ZnCd₂Sn₃O₆ (space group Cm, no. 8); DFT (LDA) (remark: doubtful: it includes the strain energy of another functional's geometry); alloy formation enthalpy from the Cm parent compounds CdSnO₂ and ZnSnO₂: 9.428 meV per atom